Computed values

crystal  space group  system  theory  remark  result
monoclinic Lu4Al2O9  -  phosphorus interstitial defect  r2SCAN meta-GGA  -  binding energy E_b of one inserted P atom -3.90 eV; effective volume of one added phosphorus atom 15.0 Å3; change in the cell's net magnetic moment due to a single phosphorus interstitial 1 Bohr magnetons
orthorhombic Mn2FeGe3  #65  phosphorus interstitial defect  r2SCAN meta-GGA  with one Ge atom pushed out of its site, with the framework broken  binding energy E_b of one inserted P atom -0.74 eV
L12 HfAl3  -  phosphorus interstitial defect  r2SCAN meta-GGA  sensitive to the k-mesh, with the framework broken  binding energy E_b of one inserted P atom -2.63 eV
monoclinic Ta4Nb2C5  #12  phosphorus interstitial defect  r2SCAN meta-GGA  -  binding energy E_b of one inserted P atom -1.67 eV; effective volume of one added phosphorus atom 13.2 Å3; change in the cell's net magnetic moment due to a single phosphorus interstitial 0.00 Bohr magnetons
Mg2Pt6B  P4/mmm  interstitial P  r2SCAN meta-GGA  -  binding energy E_b of one inserted P atom 0.94 eV; effective volume of one added phosphorus atom 27.9 Å3; change in the cell's net magnetic moment due to a single phosphorus interstitial 0.00 Bohr magnetons
Ge13Sb13Te32  P1  interstitial P  r2SCAN+rVV10  -  binding energy E_b of one inserted P atom -0.88 eV; effective volume of one added phosphorus atom 22.0 Å3; change in the cell's net magnetic moment due to a single phosphorus interstitial 0.00 Bohr magnetons
tetragonal NbGeSb  #129  phosphorus interstitial defect  r2SCAN meta-GGA  -  binding energy E_b of one inserted P atom -4.07 eV; effective volume of one added phosphorus atom 31.6 Å3; change in the cell's net magnetic moment due to a single phosphorus interstitial 0.00 Bohr magnetons
hexagonal ErNi2Al3  #191  phosphorus interstitial defect  r2SCAN meta-GGA  4f moments left out  binding energy E_b of one inserted P atom 0.40 eV; effective volume of one added phosphorus atom 12.8 Å3; change in the cell's net magnetic moment due to a single phosphorus interstitial 0.00 Bohr magnetons